With GGA-PBE, we obtain for a (001) slab of orthorhombic NiGe (thickness t = 8.8 Å) a mean distance to the nearest neighbour of 2.364 Å, a distance between the film's outermost nuclei of 7.661 Å and a shortest distance between two atoms of 2.351 Å.
With rev-vdW-DF2, we obtain for W2Mo2SeTe7 in P3m1 a lattice constant a of 3.504 Å and a lattice constant c of 27.93 Å.
Calculations on a (001) slab of ZnTa₂O₆ in C2 (thickness t = 17.5 Å) with PET-OMAD-S+D3(BJ) (machine-learned potential) yield a surface energy of 1.69 J/m2.
With GGA-PBEsol, we obtain for a neutral Mn vacancy in MnTi2SnO6 in R3 (40-atom cell, from the pure elements) (remark: doubtful) a defect formation energy of 0.70 eV.
Calculations on a (101̄0) slab of MoAl₅ in P6₃22 (thickness t = 12.8 Å) with GGA-PBEsol yield a density of states within about 0.2 eV of the Fermi level of 0.357 states/eV per atom.
With rev-vdW-DF2, we obtain for a neutral selenium interstitial in BiSeI in Pnma (24-atom supercell, referenced to the pure elements) (remark: doubtful: it includes the strain energy of another functional's geometry) a defect formation energy of 1.31 eV.
With r²SCAN, we obtain for a neutral vacant lead site in CsCl-type LiPb (supercell of 32 atoms) a density of states within about 0.4 eV of the Fermi level of 0.339 states/eV per atom.
With r²SCAN, we obtain for Al3GaSbAs3 in R3m a bulk modulus of 69 GPa.